With GFN1-xTB (tight binding), we obtain for 24R-CSi a conduction-band effective mass of 0.58 m0. In the lab, CSi (alpha, wurtzite, P63mc) shows an electron mass of 0.6 m_e (300 K). With r2SCAN, we obtain for monoclinic Cd4PbS5 (C2/m, no. 12) a conduction-band effective mass of 0.31 m0.